formula, functional, Hirshfeld partial charge on Os in the reaction product [e]
gas-phase addition reaction of OsO4 with CH3OH giving OsO3(CH3O)(OH), ωB97X-D3(BJ), 0.93